- HfNbTe₄ (P3̄m1), neutral vacant niobium site, 24-atom simulation cell: r2SCAN+rVV10 average DOS within approximately ±0.4 eV of the Fermi level 0.430 states/eV per atom
- CuInGe₂O₆ (R3), antimony incorporated on the germanium sublattice (site 1 of 2), site fraction 1/8: DFT-PBEsol (remark: doubtful: the cell isn't fully relaxed) average DOS within approximately ±0.4 eV of the Fermi level 0.330 states/eV per atom
- ordered Hf₀.₅Zr₀.₅S₁.₇₅Te₀.₂₅ (Pm): SG4 average DOS within approximately ±0.4 eV of the Fermi level 0.154 states/eV per atom
- TaTiNb₄Ge₄ (P4/m): rVV10 average DOS within approximately ±0.4 eV of the Fermi level 0.525 states/eV per atom
- CoNi₆Sb (P4/mmm), neutral vacant nickel site (next to 8 Ni and 4 Sb), 32-atom simulation cell: rMS-RPBEl average DOS within approximately ±0.4 eV of the Fermi level 0.887 states/eV per atom, spin polarization ratio near the Fermi energy -53.83 %, net spin magnetic moment per cell 17.97 Bohr magnetons, maximum local spin moment 1.939 Bohr magnetons
- Rb₂NbF₆ (P3̄m1): AM05 average DOS within approximately ±0.4 eV of the Fermi level 0.891 states/eV per atom
- Pd3Au3Ag (P63/m): DFT-HSE06 (remark: doubtful: the average over energy may be far from the value at the Fermi level itself, and can even change the other way) average DOS within approximately ±0.4 eV of the Fermi level 0.305 states/eV per atom
- Mg₂WRh₃ (P4/mmm): DFT-PBEsol average DOS within approximately ±0.4 eV of the Fermi level 0.614 states/eV per atom
- Fe₆Co₂PtNi (P4mm), manganese incorporated on the iron sublattice (next to 4 Fe and 4 Ni), with 16.7% manganese: DFT (LDA) average DOS within approximately ±0.4 eV of the Fermi level 1.240 states/eV per atom, spin polarization ratio near the Fermi energy -21.50 %, net spin magnetic moment per cell 17.04 Bohr magnetons, maximum local spin moment 2.591 Bohr magnetons
- NbMn₄In (F4̄3m), neutral vacant indium site, 24-atom simulation cell: WC average DOS within approximately ±0.4 eV of the Fermi level 1.527 states/eV per atom, spin polarization ratio near the Fermi energy -11.96 %, net spin magnetic moment per cell 32.31 Bohr magnetons, maximum local spin moment 2.306 Bohr magnetons
- TiMoC (R3m), Cr substituting for Mo (site 2 of 2), 1 in 8: DFT-HSE06 average DOS within approximately ±0.4 eV of the Fermi level 0.486 states/eV per atom
- NbPd12Al3 (P4/mmm), Zn substituting for Pd (site 2 of 5), 4.17% Zn: MS1 average DOS within approximately ±0.4 eV of the Fermi level 0.432 states/eV per atom